Simulation summary

formula & space group & case & theory & remark & result & lab value \\
\hline
tetragonal TlCs$_{4}$I$_{5}$ & I4, no. 79 & - & r2SCAN+rVV10 & - & E$_{form}$ -1.54 eV atom⁻¹ & - \\
hexagonal Ba$_{3}$SbBO$_{3}$ & P6$_{3}$/mmc, no. 194 & - & DFT-r2SCAN & - & net magnetic moment μ 0.00 μB/atom & - \\
rhombohedral Al$_{3}$PtZr$_{2}$ & R-3m, no. 166 & - & DFT-r2SCAN & - & E$_{form}$ -0.89 eV atom⁻¹ & - \\
beta-magnesium arsenide & - & interstitial H atom & the study of a defect (r2SCAN, against HSE06's band edges) & - & defect formation energy E$_{f}$ (E$_{F}$ at midgap, most favorable chemical potentials) 1.78 eV & - \\
2-MnP4 & P-1 & - & r2SCAN+rVV10 & - & E$_{form}$ -0.38 eV atom⁻¹ & - \\
trigonal Mo$_{4}$Nb$_{3}$Ti$_{2}$ & P-3m1, no. 164 & - & DFT-r2SCAN & - & E$_{form}$ -0.10 eV atom⁻¹ & - \\
hexagonal Mg$_{2}$SbN(10-10) slab & P6$_{3}$/mmc, no. 194 & - & DFT-r2SCAN & - & surface formation energy 0.91 J/m2 & - \\
tetragonal Zr$_{3}$GeO$_{8}$ & I-42m, no. 121 & - & DFT-r2SCAN & without LO-TO splitting & ω$_{max}$(Γ) 763 cm⁻¹ & - \\
Ag2TeSe3 & Cc & neutral Ag vacancy & r2SCAN+rVV10 & - & vacancy-induced change in total magnetic moment 0.00 μB & - \\
tetragonal Sc$_{2}$Ba$_{3}$O$_{6}$ & I4/mmm, no. 139 & - & r2SCAN+rVV10 & - & E$_{form}$ -3.40 eV atom⁻¹ & - \\
cubic Rh$_{7}$Pr$_{4}$Sb$_{6}$ & Im-3m, no. 229 & - & DFT-r2SCAN & 4f moments left out & net magnetic moment μ 0.00 μB/atom & - \\
Ba3Sc2O5Se & P4/mmm & - & DFT-r2SCAN & - & incompressibility 85 GPa & - \\
rhombohedral HfCaN$_{2}$ & R-3m, no. 166 & - & DFT-HSE06 & - & calculated direct band gap 2.31 eV & - \\
Y2O2(O2) & C2/m & - & DFT-HSE06 & - & smallest vertical energy difference, up to 5 eV, between the electron band and the next band near the conduction band edge in HSE06 0.46 eV & - \\
orthorhombic Ti$_{2}$PbO$_{6}$ & Pbcn, no. 60 & - & DFT-HSE06 & - & calculated direct band gap 3.52 eV; calculated E$_{g}$^SOC 3.45 eV; volumetric mass density 6.62 g cm⁻³; energy relative to the most stable decomposition products 35 meV atom⁻¹ & - \\
tetragonal SnPd$_{5}$Y & P4/mmm, no. 123 & - & r2SCAN+rVV10 & - & volumetric mass density 9.90 g cm⁻³; energy relative to the most stable decomposition products 30 meV atom⁻¹; atomization energy per atom 5.00 eV atom⁻¹; Fermi-level density of states 0.18 per eV per atom & - \\
rhombohedral SnIn$_{3}$O$_{6}$ & R-3, no. 148 & - & DFT-r2SCAN & - & volume 13.5 Å³ per atom & - \\
orthorhombic hafnium oxide & Pca2$_{1}$, no. 29 & - & an optimally tuned hybrid (PBE-based, with a spin-orbit correction) & - & calculated difference between the minimum direct gap and the fundamental gap with the optimally tuned hybrid functional 0.28 eV & - \\
trigonal V$_{2}$ScK$_{2}$RbO$_{8}$ & P-3m1, no. 164 & - & DD-r2SCANH with spin-orbit coupling & - & offset of the lowest direct gap above the band gap computed with DD-r²SCANH 0.09 eV & - \\
BaPbI4 & C2/m & - & HSE06+D3 & - & E$_{form}$ -1.31 eV atom⁻¹ & - \\
CuPd5Se8 & C2/m & slab: large & DFT-r2SCAN & - & r2SCAN-calculated hydrogen adsorption energy ΔE_H -0.08 eV & - \\
monoclinic mercury(II) thiocyanate & C2/m, no. 12 & - & optB86b-vdW & - & E$_{form}$ 0.30 eV atom⁻¹ & formation enthalpy = 48 kcal/mol (thiocyanate, single crystal) \\
orthorhombic CuRbO$_{2}$ & Cmcm, no. 63 & - & r2SCAN+U & - & E$_{form}$ -1.12 eV atom⁻¹ & - \\
tetragonal Mn$_{3}$PbLi$_{24}$Cl$_{32}$ & I4/mmm, no. 139 & - & r2SCAN+U & - & calculated E$_{g}$^SOC 4.04 eV & - \\
orthorhombic Ga$_{2}$MgGeN$_{4}$ & Pmn2$_{1}$, no. 31 & - & r2SCAN+rVV10 & - & volume 11.5 Å³ per atom & - \\
cubic ZnLi$_{2}$Ge(1 1 1) slab & F-43m, no. 216 & - & r2SCAN+rVV10 & may be polar & surface formation energy 0.83 J/m2 & - \\
kappa-phase Mo$_{4}$Zr$_{9}$B(30-31) slab & - & - & DFT-r2SCAN & - & surface formation energy 2.12 J/m2 & - \\
rhombohedral AlMg$_{3}$Sm$_{4}$(01-18) slab & R-3m, no. 166 & - & DFT-r2SCAN & - & surface formation energy 1.03 J/m2 & - \\
rhombohedral HfGeSe$_{3}$ & R-3, no. 148 & - & r2SCAN+rVV10 & - & volume 24.8 Å³ per atom & - \\
trigonal InSbSe & P-3m1, no. 164 & neutral vacancy on the In sublattice & r2SCAN+rVV10 & - & vacancy-induced change in total magnetic moment 0.00 μB & - \\
rhombohedral SnAg$_{3}$Mg$_{4}$(01-15) slab & R-3m, no. 166 & - & DFT-r2SCAN & - & surface formation energy 0.77 J/m2 & - \\
rhombohedral ordered Mg$_{0.5}$Hg$_{0.5}$Se$_{0.5}$S$_{0.5}$ & R3m, no. 160 & interstitial Cl atom & the study of a defect (r2SCAN+rVV10, against HSE06's band edges) & - & defect formation energy E$_{f}$ (E$_{F}$ at midgap, most favorable chemical potentials) 1.74 eV; interstitial formation energy at mid-gap (elemental reference) 0.08 eV & - \\